First-principles data

Task: estimate the ωB97M-V/SMD//B3LYP-D4 result for the aqueous oxidation of the Si-Si bond of SiH(OH)-SiH2 in the ring SiH(OH)(SiH2)3 (a cluster model of amorphous silicon) by H2O2 (3 additional explicit water molecules, 1 M etchant, stepwise oxidation) (remark: this method missed its lab check).
Answer: ΔE_elec of the reactant complex vs. separated reactants -33.7 kJ/mol, TS1 electronic energy relative to infinitely separated reactants (Si-O bond forming, H transferring) 8.7 kJ/mol, electronic energy of the adduct intermediate relative to the separated reactants 6.0 kJ/mol, electronic energy of the second transition state relative to the separated reactants (Si-O forms, Si-Si breaks, O-O breaks and 4 H transfers) 25.8 kJ/mol and electronic energy change from the isolated reactants to the product complex -600.9 kJ/mol

Task: estimate the PBEsol on HSE06 geometries result for interstitial O neighboring interstitial O (O_i–O_i) in ferroelectric orthorhombic HfO2 (charge +1, spin 1/2, about C1 symmetry, nucleus: O with 1 O at 1.43 Å and 3 Hf at 2.08 to 2.73 Å, part of the defect, 3.19 Å from the atom with the most spin) (remark: this charge is never the stable one; the electron may be partly the host's own).
Answer: isotropic hyperfine interaction with the oxygen-17 nucleus -4.14 MHz, A_dip(¹⁷O) (A∥ = A_iso + 2A_dip) -13.2 MHz, oxygen-17 quadrupole coupling constant (QCC) -15.9 MHz and Voronoi spin population of the atom 0.076 electrons

Q: What does hybrid DFT (HSE06) give for Al on Ga's site next to Mn on Ga's site in wurtzite GaN (P63mc) (charge 0, spin 2, about Cs symmetry, nucleus: Al with 4 N at 1.87 to 1.90 Å, part of the defect, 3.2 Å from the atom with the most spin)?
A: The ²⁷Al CQ is 0.52 MHz, the Voronoi spin population of the atom is 0.008 electrons, the integrated s spin density inside the atomic PAW sphere is 0.001 electrons, the net p-electron spin within the atom's projector augmented-wave sphere is 0.002 electrons and the Nd↑ − Nd↓ in the atom's PAW sphere is 0.002 electrons.

Task: estimate the LC-ωPBE-D3(BJ)/SMD//B3LYP-D4 result for the aqueous cleavage of the Si-O bond of Si(OSiH3)F2-OSiH3 (a cluster model of SiO2) by F⁻ (2 further explicit waters, etchant at 1 mol/L, associative path) (remark: this method missed its lab check).
Answer: free energy of the pre-reaction complex with respect to the isolated reactants at 25 °C 39.4 kJ/mol, relative Gibbs energy of intermediate 1 (adduct, 25 °C, separated reactants = 0) -16.9 kJ/mol, Gibbs energy of the Si–O bond-forming transition state (TS2) at 25 °C measured from the reactants at infinite separation 13.2 kJ/mol, G_rel of intermediate 2 (adduct, 25 °C, reference: reactants at infinite separation) 9.7 kJ/mol, Gibbs free energy change at 25 °C from the separated reactants to the third transition state (2 H transfers) 42.8 kJ/mol and Gibbs free energy of the third intermediate (adduct) relative to the separated reactants at 25 °C 31.4 kJ/mol

Task: estimate the hybrid DFT (HSE06) result for substitutional Cl on the O site neighboring the O vacancy (ClO–VO) in cuprite Cu2O (global-minimum configuration found for each charge state) (remark: one charge is only metastable; not checked against measurements).
Answer: acceptor level (0/-1) above Ev 1.43 eV, pressure coefficient of the energy separation from the VBM up to the (0/-1) level -16 meV/GPa and pressure dependence of the (0/-1) level depth below EC, d(EC − ET)/dP 40 meV/GPa

Task: estimate the LAK ΔSCF on r2SCAN geometries result for an N atom (bonded to 5 Ti at 2.10 to 2.18 Å and 1 Hf at 2.17 Å; 3.0 Å from the defect's centre; in the electrode's outer plane) at an N vacancy (in the electrode's outer plane) in a stack of monoclinic HfO2(010) slab contacted on both sides by TiN(001) (remark: atoms' shifts narrowly missed their lab check; one small model of the interface; the stack has a lower, rebuilt form).
Answer: N 1s binding energy shift with respect to the same atom without the defect 0.19 eV

Task: estimate the HSE06 ΔSCF on r2SCAN+rVV10 geometries result for an Al atom (bonded to O and 2 C, and to O of the surface) of intact adsorbed AlMe2(OiPr) on bare α-quartz SiO2(0001), closed by siloxane bridges (coverage 0.70 per nm²) (remark: not checked against measurements).
Answer: Al 2p3/2 core-level binding energy shift ΔEB referenced to Al bonded to O and 2 C in the free Al(CH3)2(OiPr) molecule -0.09 eV

Task: estimate the HISS result for a C-on-Si antisite defect neighboring substitutional P on the Si site (CSi–PSi) in 4H-SiC (P63mc, #186) (both defects at cubic (k) sites of the Si sublattice, net magnetic moment 1 μB when the charge is 0 and 0 μB when it is -1) (remark: one charge is never the lowest (negative U); such barriers missed their lab check, and real ones can be far lower).
Answer: ΔEb for electron capture, q = 0 (classical, from potential energy curves along the configuration coordinate) 0.06 eV, ΔEb for e⁻ capture (Marcus), initial charge state 0 0.07 eV and nonradiative hole capture barrier in the Marcus approximation, charge state -1 before capture 2.10 eV

Q: What does PBEsol on r2SCAN+rVV10 geometries give for a shorted capacitor of wurtzite ZnO (0001) between Hf-ended HfN(111) electrodes (8 cation planes thick, rock-salt HfN strained to fit the film, single domain) (remark: the same calculation in r2SCAN+rVV10 missed its lab check; an interface reacted; sensitive to the k-mesh; a band edge is near the Fermi level in r2SCAN+rVV10, so carriers may spill into the film; includes any change in the interface's bonding)?
A: The electron barrier with polarization pointing away from the electrode minus that with it pointing toward the electrode is 0.17 eV.

Q: What does PBE0-D3(BJ) on r2SCAN+rVV10 geometries give for the reaction Na-O + NH3 → Na-NH2 + H-O of one molecule with one Na-O bond in a-Na2Si2O5 (at the bond site of the lowest-energy saddle point identified) (remark: barely checked against measurements; a learned potential made the glass; probably about 0.2 eV too low, to judge by coupled cluster on molecules; the search is unsure in glasses with a metal)?
A: The reaction barrier measured from the molecule's most stable state beside the bond is 1.03 eV.

Q: What does LAK ΔSCF on r2SCAN geometries give for a random atom in In-Ga-Zn oxide (amorphous, 2:1:1 metal atomic ratio) (no defects) (remark: not checked against measurements; a learned potential made the glass)?
A: The site-averaged O 1s CLS (64 sites, site BE minus mean O BE in the defect-free film) is 0.00 eV, the minimum ΔEB(O 1s) over 64 sites, referenced to the mean for O in the defect-free film is -0.77 eV, the ΔBE(O 1s) relative to the O mean in the defect-free film (max of 64 sites) is 1.01 eV and the 1σ spread of the O 1s core-level binding-energy shift over 64 sites is 0.38 eV.

Q: What does PBEsol on HSE06 geometries give for Mn on Ti's site in rutile TiO2 (P42/mnm) (charge -2, spin 5/2, about D2h symmetry)?
A: The integrated spin density summed over all Mn sites is 4.19 electrons, the integrated spin density summed over all O sites is 0.28 electrons and the integrated spin density summed over all Ti sites is 0.53 electrons.